Simulation summary

We ran r2SCAN with a full core hole on an O atom (neighbours Zn at 2.00 Å (which has 3 O), In at 2.06 Å (5 O), In at 2.11 Å (5 O); 2.92 Å from the defect) at an O vacancy (charge 0; the missing O was bonded to 3 In and 1 Zn; nearest metals Zn at 1.8 Å, In at 1.9 Å, In at 2.1 Å, In at 2.2 Å and In at 3.6 Å) in a-In–Ga–Zn–O with cation ratio In:Ga:Zn = 2:1:1 (1 eV broadening, energy scale calibrated to ZnO's measured peak) (remark: such values missed their lab check; a learned potential made the glass; includes a lasting rearrangement of the glass) and found that its oxygen K-edge photoabsorption onset (defined by σ reaching 0.25 Mb) is 530.88 eV, its centre of gravity of the oxygen K-edge X-ray absorption spectrum over 528–548 eV is 538.58 eV, its energy position of peak 1 of 5 in the O K-edge X-ray absorption near-edge structure is 532.8 eV, its energy position of oxygen K-edge XANES peak 2 of 5 is 535.3 eV, its energy position of peak 3 of 5 in the O K-edge absorption spectrum is 537.9 eV and its E$_{peak}$ (O K-edge XAS, peak 4 of 5) is 541.7 eV. We ran LAK with a full core hole on r2SCAN geometries on a random O atom in a-In–Ga–Zn–O with cation ratio In:Ga:Zn = 4:1:1 (defect-free) (remark: such values missed their lab check; a learned potential made the glass) and found that its arithmetic mean of the oxygen K-edge onsets of the 3 sites whose bonding environment is 3 In (defined at 0.25 Mb, 1 eV spectral broadening, energy axis calibrated with the measured ZnO peak) is 531.17 eV, its average O K-edge XAS onset for the 8 atoms with 3 In and 1 Zn nearest neighbors (σ$_{abs}$ = 0.25 Mb, 1 eV broadening, calibrated against the measured peak of ZnO) is 531.72 eV, its arithmetic mean of the oxygen K-edge onsets of the 3 sites whose bonding environment is 4 In (defined at 0.25 Mb, 1 eV spectral broadening, energy axis calibrated with the measured ZnO peak) is 531.27 eV, its centroid of the O K-edge X-ray absorption spectrum between 528 and 548 eV, broadened by 1 eV, aligned to the experimental peak of ZnO and averaged over 32 sites is 538.33 eV, its centre of gravity of the oxygen K-edge X-ray absorption from 528 to 548 eV, with 1 eV broadening and the energy scale set by the measured ZnO peak, smallest of 32 site values is 537.72 eV and its maximum over 32 sites of the intensity-weighted mean energy of the O K-edge absorption in the 528–548 eV range, with 1 eV broadening and calibration to the measured ZnO peak is 538.92 eV.